Calculated properties

Crystal; Case; Functional; Remark; ¹⁷O quadrupolar coupling constant C_Q [MHz]
am-InGaZnO₄; "O atom (bonded to 2 Ga and 1 Zn; 3.06 Å from the defect) at interstitial H (charge -1; as H on metal; nearest metals Zn at 1.7 Å, Zn at 1.7 Å, In at 2.6 Å, Ga at 3.3 Å and Zn at 3.3 Å)"; LAK on r2SCAN geometries; "such values missed their lab check; a learned potential made the glass; usually not the lowest form at this charge"; 4.64